Simulation summary

BaIrPdGa2 (P4/nmm); DFT-r2SCAN; shortest Ir–Ga bond length 2.57 Å; shortest Pd–Ga bond length 2.58 Å; shortest Ba–Pd bond length 3.36 Å